Computed values

A lead dopant on an yttrium site (PbY) in YInGa2N4 [I-4, No. 82] (1 out of 4) was studied in LAK (remark: doubtful), where its calculated widest gap near the Fermi level equals 1.002 eV. the (11-20) CaCd2As2 surface [P-3m1, No. 164] (8.9 Å thick film) was studied in HSE06@PBE, where its electron affinity equals 3.68 eV. Within PBE, O substituting for N (next to 1 Al and 3 Ga) in GaAlN2 [P3m1] (1 in 18) (remark: doubtful: it includes the strain energy of another functional's geometry) is found to have a substitution energy of -0.79 eV. A thin (110)-oriented layer of disilicon dinitride oxide (Si2N2O) (approx. thickness 9 Å, As instead of the outermost N) was studied in PW91, where its electron affinity equals 4.58 eV. When Ni2Si (Pnma) is measured, the work function is 4.9 eV. A (110)-oriented surface of dinickel silicide (Ni2Si) [Fm-3m, No. 225] (5.6 Å thick film) was studied in r²SCAN, where its work function equals 4.76 eV. Within PBE, the (100) Hf5ZrN6 surface [C2/m, No. 12] (9.7 Å thick film) is found to have a work function of 3.53 eV. Within PBE, the (11-20) surface of ScInAl2N4 [P3m1] (5.0 Å film) is found to have an ionization energy of 4.70 eV. CdGeSe2 [R3m] was studied in r²SCAN (remark: doubtful: the gap is so narrow that the bands may be inverted), where its electron effective mass equals 0.33 electron masses. Within PBEsol, HfP [Fm-3m] (remark: doubtful: it includes the strain energy of another functional's geometry) is found to have a formation energy of -1.30 eV per atom. In the lab, MnGaGe (P4/nmm) shows a saturation moment per atom of 0.553 μB (Cu2Sb type). MnGaGe [P4/nmm] was studied in LDA, where its magnetic moment equals 0.58 μB per atom. CsRbS3 [Cmc2_1, No. 36] was studied in r²SCAN, where its volume equals 32.7 Å³ per atom. Within HSE06@PBE, Mg5Cd2O7 [C2/m, No. 12] is found to have a calculated widest gap near the Fermi level of 3.097 eV and a calculated gap between filled and empty levels of 3.097 eV. TaNb2W3C5 [Cm, No. 8] was studied in revPBE, where its calculated band gap equals 0.00 eV. The (11-20) surface of Cd2SeTe [P3m1] (8.9 Å film) was studied in LDA (remark: doubtful: it includes the strain energy of another functional's geometry), where its surface energy equals 0.31 J/m². Within PBE+D3(BJ), neutral hydrogen in an interstitial position (H_i) in ordered Hf0.5Ti0.5Te2 [P-3m1, No. 164] (relative to the pure elements, supercell of 24 atoms) is found to have a formation energy of 0.49 eV. A sheet of Ga2SeS [P3m1] (3 layers) was studied in PET-MAD-S 1.6+D3(BJ) (machine-learned potential), where its cleavage energy equals 0.32 J/m².